compound & space group & system & theory & remark & result \\
\hline
Si$_3$As$_4$ & P-43m, No. 215 & Sn substituting for As (Sn$_{\mathrm{As}}$), site fraction 1/16 & DFT (PBEsol) & - & substitution energy 0.9 eV \\
Au$_2$Ag$_2$GaSn$_7$ & P1, No. 1 & middle impurity pair & rev-vdW-DF2 & - & density of states within about 0.4 eV of the Fermi level 0.431 states/eV per atom \\
Ga$_2$BN$_3$ & Imm2, No. 44 & - & r2SCAN meta-GGA & - & lattice constant a 2.959 Å; lattice constant b 8.888 Å; lattice constant c 4.275 Å; density 5.680 g/cm³; mean distance to the nearest neighbour 1.706 Å; shortest distance between two atoms 1.553 Å \\
Sr$_3$CoRuO$_6$ & R-3c, No. 167 & Ta substituting for Ru (Ta$_{\mathrm{Ru}}$), site fraction 1/4 & r2SCAN meta-GGA & - & net spin moment of the cell 17 μB; largest spin moment on one atom 2.586 μB \\
AgH$_4$WNS$_4$ & I-4, No. 82 & Se substituting for N (Se$_{\mathrm{N}}$), site fraction 1/4 & rev-vdW-DF2 & - & substitution energy 3.5 eV \\
NaLiCa$_2$In$_2$F$_{12}$ & P3, No. 143 & - & GW (G₀W₀@HSE06) & - & calculated band gap 8.7 eV \\
PNF$_2$ & Cmc2$_1$, No. 36 & Mo substituting for P (Mo$_{\mathrm{P}}$), site fraction 1/8 & HSE06+D3(BJ) & doubtful & calculated widest gap near the Fermi level 2.280 eV \\
hexagonal MnCoGe & P63/mmc & Ni substituting for Co, 1 in 12 & DFT (PBEsol) & - & substitution energy -0.1 eV \\